Calculated properties

GGA-PBEsol predicts that Pb$_{3}$GeSn$_{8}$S$_{8}$Te$_{2}$Se$_{2}$ (#8) (remark: doubtful: the cell and its end members may not have kept one structure) has an energy of mixing from Pb2Sn4S4TeSe and Ge2Sn4S4TeSe in the Cm structure of 1.863 meV/atom.
r²SCAN gives PbGe3Sn8S8Te2Se2 (Cm) (remark: doubtful: the cell and its end members may not have kept one structure) an energy of mixing from Pb2Sn4S4TeSe and Ge2Sn4S4TeSe in the Cm structure of -1.199 meV/atom.